DFT results

PET-OMat-S (machine-learned potential) run on Li2O (space group Fm-3m), -4.5% biaxial strain in the (110) plane, other dimensions held finished: energy difference ΔE with respect to the unstrained lattice = 23.45 meV per atom, mean in-plane normal stress in the tension-positive convention = -11.29 GPa
PBEsol run on ZnSe (zinc(II) selenide), +3.38% shear strain between [110] and [001] finished: energy difference ΔE with respect to the unstrained lattice = 3.221 meV per atom, shear component of the stress tensor = 1.331 GPa
MACE-MPA-0 (machine-learned potential) run on GaAuYMg (space group F-43m, #216), -1% uniaxial strain along [110] finished: energy difference ΔE with respect to the unstrained lattice = 0.507 meV per atom, uniaxial stress (+ tensile, − compressive) = -0.780 GPa
CHGNet 0.3.0+D3(BJ) (machine-learned potential) run on As2SSe2 (space group R-3m, #166), -3% biaxial strain in the (0001) plane finished: energy difference ΔE with respect to the unstrained lattice = 4.286 meV per atom, mean in-plane normal stress in the tension-positive convention = -1.270 GPa